{"formula": "ordered Na₀.₅Li₁.₅BF₅", "sg": "C2/m, No. 12", "case": "+1% biaxial strain in the (001) plane", "xc": "HSE06 hybrid DFT", "remark": "doubtful: two programs disagree under PBEsol", "unit-cell edge length c [Å]": 5.546}
{"formula": "half-Heusler NbIrSn", "xc": "v2-sregTM", "remark": "doubtful", "directional harmonic mean hole mass ⟨1/mh*⟩⁻¹ [m_e]": 0.413}
{"formula": "V₄MoC₄", "sg": "I4/m, No. 87", "xc": "r2SCAN meta-GGA", "density of electronic states g(E) within roughly 0.2 eV on either side of the Fermi level [states/eV per atom]": 0.481}
{"formula": "WCo₂Cu", "sg": "I4/mmm, No. 139", "xc": "r2SCAN meta-GGA", "density of electronic states g(E) within roughly 0.2 eV on either side of the Fermi level [states/eV per atom]": 0.520, "average Fermi velocity [10⁵ m/s]": 4.149}
{"formula": "AsOF", "sg": "Pna2₁, No. 33", "case": "+3% uniaxial strain along [001]", "xc": "r2SCAN+D3(BJ)", "longest O bond length in the first coordination shell [Å]": 1.801, "⟨ε⊥⟩ [%]": -0.825}
{"formula": "Zr₆AlGa₂C₃", "sg": "C2/m, No. 12", "xc": "HSE03", "calculated VBM–CBM gap [eV]": 0.00}
{"formula": "Ca₂MnO₃", "sg": "Immm, No. 71", "case": "on the lattice of Ca2CuO3", "xc": "r2SCAN meta-GGA", "calculated VBM–CBM gap [eV]": 0.00}
{"formula": "PbSn4SeTe4", "sg": "I4mm", "xc": "PET-OMAD-S (machine-learned potential)", "lowest zone-centre optic mode frequency (negative when imaginary) [cm-1]": -61.31}
{"formula": "WPt₂Ni", "sg": "I4̄m2, No. 119", "xc": "N12", "ΔHf [eV/atom]": -0.20}
{"formula": "CdZrPbO₅", "sg": "P1̄, No. 2", "xc": "DFT (PBEsol)", "remark": "doubtful", "static dielectric constant κ": 36.9}
{"formula": "Nb2MoZn", "sg": "P4/mmm", "xc": "r2SCAN meta-GGA", "remark": "without LO-TO splitting", "highest optical phonon frequency at Γ [cm-1]": 254}
{"formula": "Ca₂AlTaO₆", "sg": "R3̄, No. 148", "xc": "r2SCAN+D3(BJ)-ATM", "calculated VBM–CBM gap [eV]": 4.70}
{"formula": "Pd6TeSe3", "sg": "R3", "xc": "TM", "ΔHf [eV/atom]": -0.26}
{"formula": "Pt₃Au", "sg": "P4/mmm, No. 123", "xc": "HSE06 hybrid DFT", "volume [Å³/atom]": 15.7}
{"formula": "Co₃Al₂B₂", "sg": "Cmmm, No. 65", "xc": "HSEsol", "volume [Å³/atom]": 9.3}
{"formula": "Li₂HfCl₆", "sg": "R3̄, No. 148", "case": "-3% uniaxial strain along [11-20], other dimensions held", "xc": "PET-OMat-S+D3(BJ) (machine-learned potential)", "remark": "without LO-TO splitting", "highest optical phonon frequency at Γ [cm-1]": 344}
{"formula": "Ta₂V₂WCr", "sg": "P4mm, No. 99", "xc": "r2SCAN meta-GGA", "calculated VBM–CBM gap [eV]": 0.00}
{"formula": "CuAu-ordered CuGaS₂", "xc": "PET-OMAD-S (machine-learned potential)", "compression modulus [GPa]": 84, "experiment": "CuGaS2 (chalcopyrite, I-42d): bulk modulus = 96 GPa"}
{"formula": "PbSb₂Te₄", "sg": "R3̄m, No. 166", "xc": "r2SCAN+rVV10", "volume [Å³/atom]": 33.2}
{"formula": "HfTiZrPd", "sg": "P4mm", "xc": "DFT (PBEsol)", "remark": "without LO-TO splitting", "highest optical phonon frequency at Γ [cm-1]": 246}
{"formula": "PNO2H6", "sg": "C2/m", "xc": "DFT-LDA", "density of electronic states g(E) within roughly 0.2 eV on either side of the Fermi level [states/eV per atom]": 0.486}
{"formula": "RhSi2", "sg": "Fm-3m", "xc": "DFT-LDA", "ΔHf [eV/atom]": -0.57}
{"formula": "Li₄CuNI₂", "sg": "Immm, No. 71", "xc": "r2SCAN meta-GGA", "volume [Å³/atom]": 20.0}
{"formula": "hexagonal Mn₃Ge", "case": "+2.4% biaxial strain in the (11-20) plane", "xc": "DFT (PBEsol)", "lowest zone-centre optic mode frequency (negative when imaginary) [cm-1]": 118.5}
{"formula": "AlBN₂", "sg": "P4̄m2, No. 115", "case": "at 7.5 GPa", "xc": "MGGAC", "calculated VBM–CBM gap [eV]": 3.51}
{"formula": "ZrCuAg₂", "sg": "I4̄m2, No. 119", "xc": "HSE06 hybrid DFT", "calculated VBM–CBM gap [eV]": 0.00}
{"formula": "LaRhGe3", "sg": "I4mm", "xc": "HSE06 hybrid DFT", "volume [Å³/atom]": 19.7}
{"formula": "AgSbS", "sg": "C2/m, No. 12", "case": "at 3 GPa", "xc": "r2SCAN meta-GGA", "lattice parameter along the a axis [Å]": 7.218, "lattice parameter b [Å]": 4.369, "unit-cell edge length c [Å]": 8.600, "density [g/cm³]": 6.411, "⟨dNN⟩ [Å]": 2.493, "minimum first-shell coordination distance d_min of Sb [Å]": 2.495}
{"formula": "rock salt CdS", "sg": "Fm3̄m, No. 225", "case": "+1% biaxial strain in the (001) plane", "xc": "r2SCAN meta-GGA", "strain energy per atom [meV atom⁻¹]": 1.508, "mean in-plane normal stress in the tension-positive convention [GPa]": 1.394}
{"formula": "CsO3Cl", "sg": "R3m", "case": "on the lattice of CsO3Br", "xc": "r2SCAN meta-GGA", "calculated smallest direct gap [eV]": 5.905}
{"formula": "BaCrNiAs2", "sg": "I-4m2", "case": "+3.6% biaxial strain in the (100) plane", "xc": "DFT (PBEsol)", "lowest zone-centre optic mode frequency (negative when imaginary) [cm-1]": 74.45}
{"formula": "ZrInSn₂", "sg": "P4/mmm, No. 123", "xc": "r2SCAN meta-GGA", "density [g/cm³]": 7.844, "⟨dNN⟩ [Å]": 3.151, "lattice parameter along the a axis [Å]": 4.781, "unit-cell edge length c [Å]": 4.107, "mean distance between the tin site and the 12 closest atoms [Å]": 3.228}